HfO2 [Pca21], interstitial W
functional: HSE
remark: a lower state may be missing; a charge may not be stable; this method missed its lab check on levels
ZPL (e⁻ capture at q = +4): 3.36 eV
reorganisation energy λ for electron capture by a centre of charge +4: 1.01 eV
average vibrational quantum for electron capture by a centre of charge +4: 78 meV
lower limit on the Huang–Rhys factor for electron capture by a center of charge +4: 13.0
classical NMP barrier (e⁻ capture, initial charge state +4): 1.37 eV
luminescence peak if a centre of charge +4 captures an electron radiatively: 2.35 eV

the gas-phase dissociative electron attachment e⁻ + V(OH)3 → V(OH)2 + OH⁻
functional: B2GP-PLYP-D3(BJ)//ωB97X-D3(BJ)
remark: not checked against measurements
thermochemical onset at 0 K: 2.11 eV